Simulation summary

am-Al₂O₃ with a surface OH concentration of 7.2 per nm², surface O atom (bonded to H and 2 Al; donating an H bond to O; 2.5 Å below the adsorbate-free surface's top heavy atom) beside intact adsorbed Si2Cl6, at a coverage of 0.90/nm²
functional: r2SCAN on r2SCAN+rVV10 geometries
remark: one small patch, and a learned potential made the glass; the surface is metastable, as it has a lower form; a bond of the surface opens
initial-state Bader charge of O (no core hole): -1.57 e
Bader charge on O in the core-hole state, including the charge of the hole: -0.92 e

low quartz (SiO₂), Sb at the Si position, q = -1
functional: r2SCAN
average Bader charge of 2 O atoms 2.0 Å from the defect center: -1.47 e
average Bader charge of 2 O atoms 2.1 Å from the defect center: -1.50 e
average Bader charge of 2 Si atoms 3.1 Å from the defect center: 3.20 e
average Bader charge of 2 O atoms 3.3 Å from the defect center: -1.62 e
average Bader charge of 2 Si atoms 3.3 Å from the defect center: 3.22 e
average Bader charge of 4 O atoms 3.6 Å from the defect center: -1.62 e

half-monolayer (2×1) phase of O in triply coordinated sites on Mo(110), O atom (in CH3O3S; bonded to S; accepting an H bond from O) of reacted MeSO3H (split into CH3O3S (on Mo) and H (on O)), at a coverage of 0.89/nm²
functional: r2SCAN on r2SCAN+rVV10 geometries
remark: other products may be lower
initial-state Bader charge of O (no core hole): -1.32 e
Bader charge on O in the core-hole state, including the charge of the hole: -0.76 e
screening electrons gained by the adsorbate with the core hole (Bader count, which overstates charge transfer): 0.35

monoclinic ZrO₂, O–Si complex (Oᵢ–Si_Zr), charge -2, on the O site with 3 Zr at 2.05 to 2.16 Å, atom: O with 3 Zr at 2.05 to 2.34 Å and 4 O at 2.44 to 2.65 Å, part of the defect
functional: r2SCAN
ground-state partial charge on oxygen from Bader analysis: -1.28 e